First-principles data

Within RPBE, fluorine diffusing interstitially in Ni (nickel) (path: the lowest for long-range travel) (remark: a loosely converged saddle; it may have changed its form; this method missed its lab check) is found to have a diffusion barrier with +2% equibiaxial strain applied in the (111) plane (most favourable orientation) of 0.485 eV.